Computed values

When trigonal MgYPt<sub>2</sub>Si<sub>2</sub>(11-20) [P-3m1] (8.4 Å thick) is calculated with r2SCAN+SOC, the DOS near E<sub>F</sub> (about ±0.2 eV) is 0.497 states/eV per atom.

We ran r²SCAN on rhombohedral Sc<sub>3</sub>HfPd<sub>4</sub>(11-20) [R-3m] (6.9 Å thick) and found that its DOS near E<sub>F</sub> (about ±0.2 eV) is 0.614 states/eV per atom.

We ran AM05 on rhombohedral Fe<sub>2</sub>Sb<sub>3</sub> [R-3c] and found that its DOS near E<sub>F</sub> (about ±0.2 eV) is 0.782 states/eV per atom, its spin polarization near E<sub>F</sub> is -23.80 % and its highest spin magnetic moment among all atomic sites is 0.457 Bohr magnetons.

When the (100) surface of Ti3Ta [Imm2] (8.4 Å film) is calculated with HSE06, the DOS near E<sub>F</sub> (about ±0.2 eV) is 0.724 states/eV per atom.

When orthorhombic ZnSn<sub>4</sub>(1 1 0) [Ccce] (11.3 Å thick) is calculated with PBEsol, the DOS near E<sub>F</sub> (about ±0.2 eV) is 0.381 states/eV per atom.

We ran HSE06 on the (11-20) surface of CaAuAs [P-6m2] (10.8 Å film) and found that its DOS near E<sub>F</sub> (about ±0.2 eV) is 0.163 states/eV per atom.

When tetragonal ZrNb<sub>4</sub>Mn<sub>5</sub>(1 0 1) [P4/mmm] (9.0 Å thick) is calculated with PBEsol, the DOS near E<sub>F</sub> (about ±0.2 eV) is 0.722 states/eV per atom, the spin polarization near E<sub>F</sub> is 0.37 % and the highest spin magnetic moment among all atomic sites is 3.596 Bohr magnetons.

We ran HSE06 on tetragonal LaAuZn<sub>2</sub>Ge(1 0 0) [I4mm] (4.2 Å thick) and found that its DOS near E<sub>F</sub> (about ±0.2 eV) is 0.628 states/eV per atom.

We ran r²SCAN on the (10-11) surface of HfFe6Sn6 [P6/mmm] (8.1 Å film) (remark: not the ground state) and found that its DOS near E<sub>F</sub> (about ±0.2 eV) is 0.580 states/eV per atom, its spin polarization near E<sub>F</sub> is -16.29 % and its highest spin magnetic moment among all atomic sites is 2.953 Bohr magnetons.

When the (101) surface of Ta4FeZn [P4/mcc] (7.8 Å film) is calculated with HSE12, the DOS near E<sub>F</sub> (about ±0.2 eV) is 0.562 states/eV per atom.

When orthorhombic Ru<sub>2</sub>PtCuAl<sub>2</sub>(1 0 0) [Cmmm] (8.3 Å thick) is calculated with r²SCAN, the DOS near E<sub>F</sub> (about ±0.2 eV) is 0.906 states/eV per atom.

We ran LDA on monoclinic ordered MoSi<sub>0.5</sub>Ge<sub>1.5</sub>(0 1 0) [Cm] (8.2 Å thick) and found that its DOS near E<sub>F</sub> (about ±0.2 eV) is 0.685 states/eV per atom.

When hexagonal TiAgIn(11-20) [P6<sub>3</sub>/mmc] (9.3 Å thick) is calculated with r2SCAN+D3(BJ), the DOS near E<sub>F</sub> (about ±0.2 eV) is 0.929 states/eV per atom.

We ran MS0 on tetragonal Mo<sub>2</sub>IrCo(1 1 0) [P4/mmm] (7.6 Å thick) and found that its DOS near E<sub>F</sub> (about ±0.2 eV) is 0.972 states/eV per atom.

We ran PBEsol on tetragonal Co<sub>2</sub>PtNiAl<sub>2</sub>(1 1 0) [P4mm] (7.9 Å thick) and found that its DOS near E<sub>F</sub> (about ±0.2 eV) is 0.878 states/eV per atom, its spin polarization near E<sub>F</sub> is -27.25 % and its highest spin magnetic moment among all atomic sites is 1.283 Bohr magnetons.

We ran PBEsol on hexagonal V<sub>4</sub>AuSiC<sub>2</sub>(11-20) [P-6m2] (4.4 Å thick) and found that its DOS near E<sub>F</sub> (about ±0.2 eV) is 0.658 states/eV per atom.

When trigonal Pd<sub>2</sub>In<sub>3</sub> [P-3m1] is calculated with r²SCAN, the DOS near E<sub>F</sub> (about ±0.2 eV) is 0.274 states/eV per atom.

We ran r²SCAN on CaZn2GaAl [Imm2] and found that its DOS near E<sub>F</sub> (about ±0.2 eV) is 0.338 states/eV per atom.

We ran optB88-vdW on the (110) surface of PdAl [P213] (13.7 Å film) and found that its DOS near E<sub>F</sub> (about ±0.2 eV) is 0.360 states/eV per atom.

When hexagonal LaRu [P6<sub>3</sub>/mmc] is calculated with r²SCAN, the DOS near E<sub>F</sub> (about ±0.2 eV) is 0.476 states/eV per atom and the Fermi-surface average of v<sub>F</sub> is 6.384 10⁵ m/s.

When cubic ZrN is calculated with LDA, the DOS near E<sub>F</sub> (about ±0.2 eV) is 0.334 states/eV per atom and the Fermi-surface average of v<sub>F</sub> is 10.18 10⁵ m/s.

We ran r²SCAN on trigonal Zn<sub>2</sub>Al<sub>7</sub> [P-31m] and found that its DOS near E<sub>F</sub> (about ±0.2 eV) is 0.325 states/eV per atom.

When orthorhombic TaW<sub>2</sub>Mo(0 1 0) [Immm] (8.9 Å thick) is calculated with LDA, the DOS near E<sub>F</sub> (about ±0.2 eV) is 0.679 states/eV per atom.

We ran PBEsol on monoclinic Sr<sub>2</sub>InSn(1 0 0) [P2<sub>1</sub>/m] (18.7 Å thick) and found that its DOS near E<sub>F</sub> (about ±0.2 eV) is 0.608 states/eV per atom.